| Compound | Symmetry | Case | Method | Remark | Result |
|---|---|---|---|---|---|
| amorphous In-Ga-Zn oxide (In:Ga:Zn = 1:3:2) | - | Ga atom (bonded to 4 O at 1.80 to 1.86 Å) (the lower in coupling of 2 such), defect-free, quenched sample 6 | HSE06 on r2SCAN geometries | such values missed their lab check; a learned potential made the glass | ⁷¹Ga quadrupolar coupling constant C_Q -10.8 MHz |
| periclase (MgO) | - | Cr(Mg) defect, charge +2, spin 1, about C2h symmetry, nucleus: O with 1 Cr at 1.92 Å and 5 Mg at 2.14 to 2.35 Å, 1.92 Å from the atom with the most spin, mean of 4 alike | hybrid DFT (HSE06) | - | smallest-magnitude principal value of the ¹⁷O hyperfine tensor 4.60 MHz; ¹⁷O HFC principal value Aii (second largest in magnitude) 4.81 MHz; ¹⁷O A-tensor eigenvalue of largest magnitude -6.90 MHz; core-polarisation term of the isotropic ¹⁷O HFCC -1.16 MHz |
| Co-Al compound CoAl | #221 | Br trapped at a vacancy of Al, bromine with 8 Co and 6 Al in its coordination shell | DFT (r2SCAN) | run without spin, though r2SCAN would give the crystal moments; rough, from a coarse k-mesh | relaxation volume ΔV_rel 7.8 Å3 |
| amorphous Ga-Zn oxide (Ga:Zn = 1:2) | - | O atom (bonded to 4 Zn at 1.94 to 2.23 Å), defect-free, quenched sample 4 | HSE06 on r2SCAN geometries | such values missed their lab check; a learned potential made the glass; the sign means little, as η is near 1 | ¹⁷O quadrupole coupling C_Q (eQV_zz/h) 0.67 MHz |